Calculated properties

Within r2SCAN, tetragonal RuIr2Cu in P4/mmm is found to have an interband ε_2 averaged over 800–2500 nm of 84.

Within r2SCAN, tetragonal BaAu2Si2 in P4/nmm is found to have an electronic density of states N(E_F) with SO coupling of 0.46 per eV per atom.

monoclinic Ba2SrYO4 in P2/m was studied in r2SCAN, where its atomic volume equals 18 Å³/atom.

Within r2SCAN, tetragonal FePt5Sb in P4/mmm is found to have an elastic tensor component C11 of 269 GPa, an elastic tensor component C12 of 158 GPa, an elastic tensor component C13 of 171 GPa, an elastic tensor component C33 of 276 GPa, an elastic tensor component C44 of 84.7 GPa and an elastic tensor component C66 of 109 GPa.

monoclinic La2AuTe4 in P2_1/m was studied in r2SCAN+rVV10, where its atomic volume equals 31 Å³/atom.

tetragonal SrCa2BiN in P4/mmm was studied in r2SCAN+rVV10, where its bulk modulus B equals 57 GPa.

monoclinic Si in C2/m was studied in r2SCAN, where its E(VB) − E(VB−1) equals 0.71 eV.

Within r2SCAN, monoclinic Ti2Ta8Ru in C2/m is found to have a formation energy of -0.1 eV per atom.

triclinic Ag4PdF7 in P1 was studied in r2SCAN shifted to the HSE06 gap, where its theoretical E_onset − E_g equals 0.07 eV, its photon energy hν at the 10 per micron onset of direct absorption equals 1.49 eV and its maximum theoretical PV efficiency for a 0.5-micrometer-thick absorber (direct absorption only) equals 30.5 %.

tetragonal K5LiO2S in P4/mmm was studied in r2SCAN+rVV10 shifted to the HSE06 gap, where its theoretical E_onset − E_g equals 0.29 eV, its photon energy hν at the 10 per micron onset of direct absorption equals 3.36 eV, its optical absorption coefficient for vertical transitions at a wavelength of 589 nm equals 0.00 per μm and its maximum theoretical PV efficiency for a 0.5-micrometer-thick absorber (direct absorption only) equals 6.2 %.

Within r2SCAN + spin-orbit coupling, Mn4Pd5In in Pmmm is found to have a magnetic anisotropy constant K of 0.23 MJ/m³ and a MCA energy of 0.054 meV per magnetic atom.

Within r2SCAN, orthorhombic EuAl2Ge in Pnma is found to have a magnitude of the Ge quadrupole coupling constant of 12.4 MHz and a highest ν_NQR(Ge) of 2.03 MHz.

tetragonal YCoIrGe2 in I-4m2 was studied in r2SCAN, where its Y 4d orbital occupancy per atom equals 2.1, its E_F-referenced center of mass of the occupied Y 4d partial DOS equals -2.93 eV, its Co 3d orbital occupancy per atom equals 7.9, its E_F-referenced center of mass of the occupied Co 3d partial DOS equals -1.88 eV, its Ir 5d orbital occupancy per atom equals 8.1 and its E_F-referenced center of mass of the occupied Ir 5d partial DOS equals -3.49 eV.

monoclinic Ba2NdPaAs4 in P2/m was studied in HSE06 (remark: 4f levels left out), where its theoretical lowest direct bandgap equals 0.50 eV.

monoclinic KNa5Br6 in C2/m was studied in r2SCAN+rVV10, where its closest Na–Br contact distance equals 2.87 Å and its closest K–Br contact distance equals 3.14 Å.

Ag3ScF6 in P6322 was studied in r2SCAN + spin-orbit coupling, where its energy separation of the spin-split valence bands equals 36 meV, its valence-band spin-splitting strength α_v equals 0.19 eV Å and its spin splitting of the conduction band equals 0.00 meV.

La3Ag4In2 in C2/m was studied in r2SCAN, where its plasma frequency equals 3.23 eV, its Fermi-surface rms average of v_F equals 3.65 ×10⁵ m/s, its product of resistivity and mean free path equals 19.2 ×10⁻¹⁶ Ω m², its minimum plasma frequency equals 2.69 eV, its maximum plasma frequency equals 3.52 eV and its ρλ product along the best axis equals 16.8 ×10⁻¹⁶ Ω m².

monoclinic FeHP2O7 in P2_1/c was studied in r2SCAN+U, where its atomic volume equals 11 Å³/atom.

orthorhombic Pd2Sn in Pnma was studied in r2SCAN, where its plasma frequency equals 4.93 eV, its Fermi-surface rms average of v_F equals 6.55 ×10⁵ m/s, its product of resistivity and mean free path equals 14.3 ×10⁻¹⁶ Ω m², its minimum plasma frequency equals 4.38 eV, its maximum plasma frequency equals 5.41 eV and its ρλ product along the best axis equals 12.2 ×10⁻¹⁶ Ω m².

Within r2SCAN, orthorhombic Cu2O(SO4) in Pnnm is found to have a density of states effective mass for electrons of 5.3 m₀, an effective conduction band density of states (300 K) of 3.1e+20 cm^-3, an energy distance to the next-lowest conduction band with the same spin orientation of 0.02 eV, a hole eff. mass of 39 m₀, a m_dh* of 22 m₀ and a valence-band effective DOS at room temperature of 2.6e+21 cm^-3.

Within r2SCAN+rVV10, orthorhombic SrCaMgBi2 in Cmc2_1 is found to have an atomic volume of 33 Å³/atom.

Within r2SCAN+rVV10, Mg2Ga2Te2S3 in P-3m1 is found to have an E(VB) − E(VB−1) of 0.00 eV.

Within r2SCAN, tetragonal MgIr2Sn in P4/mmm is found to have a reflectivity at 450 nm of 41 %, a reflectivity at 550 nm of 48 %, a reflectivity at 633 nm of 51 % and a reflectivity at 650 nm of 52 %.

Within r2SCAN+rVV10, triclinic Li2C6H4O8S2·2H2O in P-1 is found to have a pressure derivative of the band gap of -31.1 meV/GPa, a theoretical dE_g/d ln V of 0.76 eV, a theoretical volume deformation potential of the minimum direct band gap of 0.86 eV and an inverse volume compressibility of 24.6 GPa.